LAK on r²SCAN geometries run on a-InGaZnO4 at a low density of 5.53 g/cm³, Zn atom (bonded to 4 O; 3.15 Å from the defect) at interstitial H (charge -1; as H on metal; nearest metals Zn at 1.6 Å, Zn at 1.7 Å, Zn at 2.5 Å, Zn at 2.9 Å and Zn at 3.1 Å) (remark: such values missed their lab check; a learned potential made the glass; usually not the lowest form at this charge; includes a lasting rearrangement of the glass) finished: zinc-67 quadrupolar coupling C_Q = -23.1 MHz